First-principles data

transition-state theory on optB88-vdW//r2SCAN+rVV10 run on Ru (0001), bare, reaction [C2F3O2]* + Ru(tmm)(CO)3 → [C2F3O2]Ru(tmm)(CO)2* + CO (Ru(tmm)(CO)3 = tricarbonyl(trimethylenemethane)ruthenium) at a full inhibitor layer of CF3COOH (bound by CF3COOH → C2O2F3* + ½ H2; 6.3 per nm²), 1.57 nm² surface unit cell, gas-phase pressure of 10 Pa (remark: not checked against measurements; with estimated vibrations) finished: Arrhenius activation energy of desorption of the gaseous product (250 °C) = 0.22 eV, log10 of the rate constant of desorption of the gaseous product in s⁻¹ (250 °C) = 12.5
ωB97M-V/SMD//B3LYP-D4 run on aqueous reaction with reactants HF and SiF(NHSiH3)3 and products SiF2(NHSiH3)2 and SiH3(NH2), undissociated solutes at 1 mol L⁻¹ in pure water, no explicit solvent molecules (remark: checked against only a few measurements; the continuum hydrates HF too weakly) finished: Gibbs energy of reaction at 25 °C = -67.5 kJ/mol, electronic energy of reaction = -60.4 kJ/mol
transition-state theory on HSE06-D3(BJ)//r2SCAN+rVV10 with a ωB97M-V cluster correction run on F/α-cristobalite SiO2(101) at a coverage of 4.9 nm⁻², etch step (*O)3SiF + HCl(g) → (*O)2SiClF + *OH (HCl breaking the Si-O back bond), cell area 1.63 nm² (remark: r2SCAN+rVV10 missed its lab check on barriers) finished: log10 of the rate of crossing the barrier in s⁻¹ (from the gas at 1 Torr, per free site, 25 °C) = -21.7, log10 of the rate of crossing the barrier in s⁻¹ (from the gas at 1 Torr, per free site, 250 °C) = -11.4, log10 of the rate of crossing the barrier in s⁻¹ (from the gas at 1 Torr, per free site, 600 °C) = -5.8, log10 of the rate constant of crossing the barrier in s⁻¹ (from the adsorbed state, 25 °C) = -16.4, log10 of the rate constant of crossing the barrier in s⁻¹ (from the adsorbed state, 250 °C) = -5.0
r2SCAN run on sapphire (Al2O3), N at the O position adjacent to a H interstitial (N_O–H_i), lowest formation energy configuration for each q (remark: the supercell may bias an open shell's anisotropy; not checked against measurements) finished: slope of the formation energy with tensile biaxial strain in the (001) plane (charge +1, Fermi level at the valence band top) = 28 meV/%, slope of the formation energy with tensile strain under uniaxial stress along [100] (charge +1, Fermi level at the valence band top, minimum over orientations) = -10 meV/%, slope of the formation energy with tensile strain under uniaxial stress along [100] (charge +1, Fermi level at the valence band top, maximum over orientations) = 23 meV/%
PBEsol run on bare AlN(10-10), band of the umbrella of CH3 bonded to Al and Si (mixed with the umbrella of CH3 bonded to Si; one mode per cell) at the reacting site after the step SiMe3(NMe2) → SiMe3* + NMe2*, 0.9 nm² surface cell (remark: not checked against measurements; the product may have lower forms; rough, from few k-points) finished: infrared intensity (per cell, summed over both in-plane directions) = 82 km/mol
rev-vdW-DF2 run on adatom of W on free-standing monolayer WS2 (2H) under 2% biaxial compression finished: most stable charge with Fermi level in mid gap = 0.00 e
CCSD(T)//ωB97X-D3(BJ) run on electron-impact dissociative attachment of MoOBr3 gas forming MoOBr2 and Br⁻ (remark: not checked against measurements; some of this molecule's thresholds have a large triples correction) finished: thermochemical threshold energy at 0 K = -0.54 eV
PBEsol run on monoclinic (P21/c) HfO2 with Y on 12.5% of the cation sites and F on 6.25% of the anion sites, stress-free, one quasi-random Hf28Y4O60F4 cell (remark: not checked against measurements) finished: energy relative to the polar Pca21 phase = -52.8 meV per formula unit